PBEsol run on rhombohedral Al2InO6Y (space group #155) (remark: doubtful: it includes the strain energy of another functional's geometry) finished: enthalpy of mixing ΔH_mix from the R-3c end members YAlO3 and InAlO3 = 12.97 meV atom⁻¹